Calculated properties

t-phase HfO2 (P42/nmc) with 6.25% Mg (cation-site basis) and 3.12% compensating O vacancies (O-site basis), lattice-matched to the polar phase's (111) plane under -2% biaxial strain, own minimum-energy orientation, cation disorder from a single Hf30Mg2O62 SQS
functional: r²SCAN+rVV10
remark: the tetragonal cell is distorted, and is tetragonal only on average
average transverse effective charge Z*T of Mg: 2.29 e
average transverse effective charge Z*T of Hf: 5.11 e
average transverse effective charge Z*T of O: -2.55 e